First-principles data

compound, space group, system, method, remark, density of states within about 0.4 eV of the Fermi level [states/eV per atom]
tetragonal ZnAg2GeTe4, I-42m, "neutral Zn_Ge, supercell of 32 atoms", DFT-PBEsol, -, 0.344
SnSi3CGe3, R3m, -, DFT-HSE06, -, 0.021
Sr2Pt6BSb, R-3m, "C substituting for B, 1 in 4", DFT-r2SCAN, doubtful, 0.318
orthorhombic Zn3AuBa2, Fmmm, "Cd_Au, on 1 of 4 sublattice sites", vdW-DF-cx, -, 0.648